Task: estimate the ωB97M-V/SMD//B3LYP-D4 result for the seventh intermediate in the aqueous cleavage of the Si-N bond of Si(NH2)2F-NHSiH3 (a cluster model of silicon nitride) by water (helped by H2SO4) (3 further explicit waters, etchant at 1 mol/L, its parts already together, associative path; at this point: adduct).
Answer: Si–N(leaving group) Wiberg bond index 0.48, net atomic charge of the silicon centre from intrinsic atomic orbitals 1.82 e and IAO charge on the leaving N -0.95 e

Task: estimate the ωB97M-V/SMD//B3LYP-D4 result for the third intermediate in the aqueous cleavage of the Si-N bond of Si(NH2)F2-NHSiH3 (a cluster model of silicon nitride) by HF with H3O⁺ (3 further explicit waters, etchant at 1 mol/L, its parts already together, associative path; at this point: adduct).
Answer: Si–N(leaving group) Wiberg bond index 0.48, net atomic charge of the silicon centre from intrinsic atomic orbitals 1.96 e, IAO charge on the leaving N -0.93 e and Wiberg bond order of the new Si–O bond 0.77

Q: What does ωB97M-V/SMD//B3LYP-D4 give for the sixth transition state in the aqueous cleavage of the Si-N bond of SiF3-NHSiH3 (a cluster model of silicon nitride) by water (helped by F⁻) (3 further explicit waters, etchant at 1 mol/L, associative path; at this point: Si-N breaks and H transfer)?
A: The Si–N(leaving group) Wiberg bond index is 0.08, the net atomic charge of the silicon centre from intrinsic atomic orbitals is 1.99 e and the IAO charge on the leaving N is -1.00 e.

Task: estimate the ωB97M-V/SMD//B3LYP-D4 result for the second transition state in the aqueous cleavage of the Si-N bond of Si(NH2)2F-NHSiH3 (a cluster model of silicon nitride) by H3PO4 with H3O⁺ (3 further explicit waters, etchant at 1 mol/L, its parts already together, associative path; at this point: 3 H transfers).
Answer: Si–N(leaving group) Wiberg bond index 0.77, net atomic charge of the silicon centre from intrinsic atomic orbitals 1.81 e and IAO charge on the leaving N -1.16 e

Q: What does ωB97M-V/SMD//B3LYP-D4 give for the first transition state in the aqueous cleavage of the Si-N bond of Si(NH2)3-NHSiF3 (a cluster model of silicon nitride) by F⁻ (3 further explicit waters, etchant at 1 mol/L, associative path; at this point: Si-F forms)?
A: The Si–N(leaving group) Wiberg bond index is 0.64, the net atomic charge of the silicon centre from intrinsic atomic orbitals is 1.73 e, the IAO charge on the leaving N is -1.22 e and the Wiberg bond index of the forming Si–F bond is 0.17.

Q: What does ωB97M-V/SMD//B3LYP-D4 give for the first intermediate in the aqueous cleavage of the Si-N bond of SiF3-NH2 (a cluster model of silicon nitride) by H3PO4 (3 further explicit waters, etchant at 1 mol/L, associative path; at this point: adduct)?
A: The Si–N(leaving group) Wiberg bond index is 0.79, the net atomic charge of the silicon centre from intrinsic atomic orbitals is 1.97 e, the IAO charge on the leaving N is -1.02 e and the Wiberg bond order of the new Si–O bond is 0.59.

Q: What does ωB97M-V/SMD//B3LYP-D4 give for the fourth intermediate in the aqueous cleavage of the Si-N bond of Si(OSiH3)(NH2)2-NHSiH3 (a cluster model of silicon oxynitride) by H3PO4 (3 further explicit waters, etchant at 1 mol/L, associative path; at this point: adduct)?
A: The Si–N(leaving group) Wiberg bond index is 0.49, the net atomic charge of the silicon centre from intrinsic atomic orbitals is 1.75 e and the IAO charge on the leaving N is -0.94 e.

Q: What does ωB97M-V/SMD//B3LYP-D4 give for the fifth intermediate in the aqueous cleavage of the Si-N bond of Si(NH2)3-NHSi(CH3)3 (a cluster model of SiCN) by HF with H3O⁺ (3 further explicit waters, etchant at 1 mol/L, its parts already together, associative path; at this point: adduct)?
A: The Si–N(leaving group) Wiberg bond index is 0.47, the net atomic charge of the silicon centre from intrinsic atomic orbitals is 1.77 e and the IAO charge on the leaving N is -0.92 e.

Q: What does ωB97M-V/SMD//B3LYP-D4 give for the first intermediate formed when OH⁻ cleaves the Si-N bond of Si(NHSiH₃)(NH₂)₂-NHSiH₃ (a silicon nitride model cluster) in water (3 further explicit waters, etchant at 1 mol/L, associative path; at this point: adduct)?
A: The Si–N(leaving group) Wiberg bond index is 0.71, the net atomic charge of the silicon centre from intrinsic atomic orbitals is 1.69 e, the IAO charge on the leaving N is -1.17 e and the Wiberg bond order of the new Si–O bond is 0.47.

Q: What does ωB97M-V/SMD//B3LYP-D4 give for the intermediate in the aqueous cleavage of the Si-N bond of Si(OH)3-N(SiH3)2 (a cluster model of silicon nitride) by H3PO4 with H3O⁺ (3 further explicit waters, etchant at 1 mol/L, its parts already together, associative path; at this point: adduct)?
A: The Si–N(leaving group) Wiberg bond index is 0.40, the net atomic charge of the silicon centre from intrinsic atomic orbitals is 1.84 e and the IAO charge on the leaving N is -1.10 e.

Task: estimate the ωB97M-V/SMD//B3LYP-D4 result for the second transition state in the aqueous cleavage of the Si-N bond of Si(OH)3-NH2 (a cluster model of silicon nitride) by water (helped by F⁻) (3 further explicit waters, etchant at 1 mol/L, associative path; at this point: Si-N breaks and H transfer).
Answer: Si–N(leaving group) Wiberg bond index 0.21, net atomic charge of the silicon centre from intrinsic atomic orbitals 1.84 e and IAO charge on the leaving N -0.80 e

Q: What does ωB97M-V/SMD//B3LYP-D4 give for the intermediate in the aqueous cleavage of the Si-N bond of Si(NHSiH3)2(NH2)-NH2 (a cluster model of silicon nitride) by water (3 further explicit waters, in pure water, associative path; at this point: adduct)?
A: The Si–N(leaving group) Wiberg bond index is 0.35, the net atomic charge of the silicon centre from intrinsic atomic orbitals is 1.72 e, the IAO charge on the leaving N is -0.77 e and the Wiberg bond order of the new Si–O bond is 0.59.

Task: estimate the ωB97M-V/SMD//B3LYP-D4 result for the third transition structure along the Si–N scission pathway for the aqueous reaction of H₃PO₄ with silicon nitride modeled as a Si(NH₂)₃-NHSiF₃ cluster (3 further explicit waters, etchant at 1 mol/L, associative path; at this point: H transfer).
Answer: Si–N(leaving group) Wiberg bond index 0.49, net atomic charge of the silicon centre from intrinsic atomic orbitals 1.72 e and IAO charge on the leaving N -1.13 e

Q: What does ωB97M-V/SMD//B3LYP-D4 give for the fourth transition state in the aqueous cleavage of the Si-N bond of Si(OH)3-NHSiF3 (a cluster model of silicon nitride) by H3PO4 (3 further explicit waters, etchant at 1 mol/L, associative path; at this point: Si-N breaks and 2 H transfers)?
A: The Si–N(leaving group) Wiberg bond index is 0.18, the net atomic charge of the silicon centre from intrinsic atomic orbitals is 1.92 e and the IAO charge on the leaving N is -1.03 e.

Task: estimate the ωB97M-V/SMD//B3LYP-D4 result for the first transition state in the aqueous cleavage of the Si-N bond of Si(OH)3-N(SiH3)2 (a cluster model of silicon nitride) by water (helped by H3PO4) (3 further explicit waters, etchant at 1 mol/L, associative path; at this point: Si-O forms).
Answer: Si–N(leaving group) Wiberg bond index 0.52, net atomic charge of the silicon centre from intrinsic atomic orbitals 1.88 e, IAO charge on the leaving N -1.10 e and Wiberg bond index of the forming Si–O bond 0.08

Task: estimate the ωB97M-V/SMD//B3LYP-D4 result for the first intermediate in the aqueous cleavage of the Si-N bond of Si(NH2)3-NHSi(OH)3 (a cluster model of silicon nitride) by acid hydrolysis with H3O⁺ (3 further explicit waters, etchant at 1 mol/L, associative path; at this point: adduct).
Answer: Si–N(leaving group) Wiberg bond index 0.74, net atomic charge of the silicon centre from intrinsic atomic orbitals 1.73 e, IAO charge on the leaving N -1.21 e and Wiberg bond order of the new Si–O bond 0.37

Task: estimate the ωB97M-V/SMD//B3LYP-D4 result for the second transition structure in the reaction where the HF₂⁻ anion cleaves the Si–N bond of Si(NH₂)₃–NHSiF₃ (a molecular model of silicon nitride) in water (3 further explicit waters, etchant at 1 mol/L, associative path; at this point: 2 H transfers).
Answer: Si–N(leaving group) Wiberg bond index 0.55, net atomic charge of the silicon centre from intrinsic atomic orbitals 1.76 e and IAO charge on the leaving N -1.23 e

Q: What does ωB97M-V/SMD//B3LYP-D4 give for the third transition structure along the Si–N scission pathway for the aqueous reaction of H₃PO₄ with silicon nitride modeled as a SiF₃-NH₂ cluster (3 further explicit waters, etchant at 1 mol/L, associative path; at this point: Si-O forms)?
A: The Si–N(leaving group) Wiberg bond index is 0.52, the net atomic charge of the silicon centre from intrinsic atomic orbitals is 2.02 e, the IAO charge on the leaving N is -0.78 e and the Wiberg bond index of the forming Si–O bond is 0.03.

Task: estimate the ωB97M-V/SMD//B3LYP-D4 result for the first transition state in the aqueous cleavage of the Si-N bond of Si(NH2)3-NH2 (a cluster model of silicon nitride) by HF with H3O⁺ (3 further explicit waters, etchant at 1 mol/L, its parts already together, associative path; at this point: Si-O forms).
Answer: Si–N(leaving group) Wiberg bond index 0.60, net atomic charge of the silicon centre from intrinsic atomic orbitals 1.80 e, IAO charge on the leaving N -0.82 e and Wiberg bond index of the forming Si–O bond 0.06

Q: What does ωB97M-V/SMD//B3LYP-D4 give for the second intermediate in the aqueous cleavage of the Si-N bond of Si(NHSiH3)2(OH)-NHSiH3 (a cluster model of silicon nitride) by water (helped by NH3) (3 further explicit waters, etchant at 1 mol/L, associative path; at this point: adduct)?
A: The Si–N(leaving group) Wiberg bond index is 0.69, the net atomic charge of the silicon centre from intrinsic atomic orbitals is 1.72 e and the IAO charge on the leaving N is -1.15 e.

Task: estimate the ωB97M-V/SMD//B3LYP-D4 result for the first intermediate in the aqueous cleavage of the Si-N bond of Si(NHSiH3)2F-NHSiH3 (a cluster model of silicon nitride) by water (helped by NH4⁺) (3 further explicit waters, etchant at 1 mol/L, associative path; at this point: adduct).
Answer: Si–N(leaving group) Wiberg bond index 0.70, net atomic charge of the silicon centre from intrinsic atomic orbitals 1.77 e, IAO charge on the leaving N -1.17 e and Wiberg bond order of the new Si–O bond 0.40

Q: What does ωB97M-V/SMD//B3LYP-D4 give for the second transition state in the aqueous cleavage of the Si-N bond of Si(NH2)3-NHSiF3 (a cluster model of silicon nitride) by HF with H3O⁺ (3 further explicit waters, etchant at 1 mol/L, its parts already together, associative path; at this point: 2 H transfers)?
A: The Si–N(leaving group) Wiberg bond index is 0.74, the net atomic charge of the silicon centre from intrinsic atomic orbitals is 1.76 e and the IAO charge on the leaving N is -1.20 e.

Task: estimate the ωB97M-V/SMD//B3LYP-D4 result for the first intermediate in the aqueous cleavage of the Si-N bond of Si(OH)3-NHSiH3 (a cluster model of silicon nitride) by water (helped by acetic acid) (3 further explicit waters, etchant at 1 mol/L, associative path; at this point: adduct).
Answer: Si–N(leaving group) Wiberg bond index 0.42, net atomic charge of the silicon centre from intrinsic atomic orbitals 1.85 e and IAO charge on the leaving N -0.93 e

Q: What does ωB97M-V/SMD//B3LYP-D4 give for the fourth transition state in the aqueous cleavage of the Si-N bond of Si(NH2)2F-N(SiH3)2 (a cluster model of silicon nitride) by acid hydrolysis with H3O⁺ (3 further explicit waters, etchant at 1 mol/L, associative path; at this point: Si-O forms)?
A: The Si–N(leaving group) Wiberg bond index is 0.69, the net atomic charge of the silicon centre from intrinsic atomic orbitals is 1.83 e, the IAO charge on the leaving N is -1.34 e and the Wiberg bond index of the forming Si–O bond is 0.09.

Q: What does ωB97M-V/SMD//B3LYP-D4 give for the second transition state in the aqueous cleavage of the Si-N bond of SiF3-N(SiH3)2 (a cluster model of silicon nitride) by two HF (3 further explicit waters, etchant at 1 mol/L, its parts already together, associative path; at this point: H transfer)?
A: The Si–N(leaving group) Wiberg bond index is 0.61, the net atomic charge of the silicon centre from intrinsic atomic orbitals is 2.02 e and the IAO charge on the leaving N is -1.21 e.

Task: estimate the ωB97M-V/SMD//B3LYP-D4 result for the second intermediate in the aqueous cleavage of the Si-N bond of Si(OSiH3)3-NHSiH3 (a cluster model of silicon oxynitride) by water (helped by H3PO4) (3 further explicit waters, etchant at 1 mol/L, associative path; at this point: adduct).
Answer: Si–N(leaving group) Wiberg bond index 0.39, net atomic charge of the silicon centre from intrinsic atomic orbitals 1.85 e and IAO charge on the leaving N -0.93 e

Q: What does ωB97M-V/SMD//B3LYP-D4 give for the fifth intermediate in the aqueous cleavage of the Si-N bond of Si(NH2)3-NH2 (a cluster model of silicon nitride) by HF with H3O⁺ (3 further explicit waters, etchant at 1 mol/L, its parts already together, associative path; at this point: adduct)?
A: The Si–N(leaving group) Wiberg bond index is 0.67, the net atomic charge of the silicon centre from intrinsic atomic orbitals is 1.79 e and the IAO charge on the leaving N is -1.00 e.

Task: estimate the ωB97M-V/SMD//B3LYP-D4 result for the second intermediate formed during Si–N scission of the Si3N4 model cluster Si(NH₂)₂(OH)-NHSiH₃ by HF₂⁻ in water (3 further explicit waters, etchant at 1 mol/L, associative path; at this point: adduct).
Answer: Si–N(leaving group) Wiberg bond index 0.52, net atomic charge of the silicon centre from intrinsic atomic orbitals 1.81 e, IAO charge on the leaving N -0.99 e and Wiberg bond order of the new Si–F bond 0.48

Task: estimate the ωB97M-V/SMD//B3LYP-D4 result for the second transition state (TS2) for breaking the Si-N bond of the Si3N4 model cluster Si(NH₂)(OH)₂-N(SiH₃)₂ with HF in water (3 further explicit waters, etchant at 1 mol/L, associative path; at this point: H transfer).
Answer: Si–N(leaving group) Wiberg bond index 0.48, net atomic charge of the silicon centre from intrinsic atomic orbitals 1.87 e and IAO charge on the leaving N -1.16 e

Q: What does ωB97M-V/SMD//B3LYP-D4 give for the third transition structure along the Si–N scission pathway for the aqueous reaction of NH₂O⁻ with silicon nitride modeled as a Si(NH₂)₂(OH)-NHSiH₃ cluster (3 further explicit waters, etchant at 1 mol/L, associative path; at this point: Si-N breaks)?
A: The Si–N(leaving group) Wiberg bond index is 0.20, the net atomic charge of the silicon centre from intrinsic atomic orbitals is 1.77 e and the IAO charge on the leaving N is -0.99 e.

Task: estimate the ωB97M-V/SMD//B3LYP-D4 result for the first intermediate in the aqueous cleavage of the Si-N bond of Si(NH2)3-NHSi(NH2)3 (a cluster model of silicon nitride) by water (3 further explicit waters, in pure water, associative path; at this point: adduct).
Answer: Si–N(leaving group) Wiberg bond index 0.73, net atomic charge of the silicon centre from intrinsic atomic orbitals 1.72 e, IAO charge on the leaving N -1.19 e and Wiberg bond order of the new Si–O bond 0.62

Q: What does ωB97M-V/SMD//B3LYP-D4 give for the fifth transition state in the aqueous cleavage of the Si-N bond of Si(SiH3)(NH2)2-NHSiH3 (a cluster model of silicon-rich nitride) by water (helped by H3PO4) (3 further explicit waters, etchant at 1 mol/L, associative path; at this point: Si-N breaks)?
A: The Si–N(leaving group) Wiberg bond index is 0.21, the net atomic charge of the silicon centre from intrinsic atomic orbitals is 1.40 e and the IAO charge on the leaving N is -0.97 e.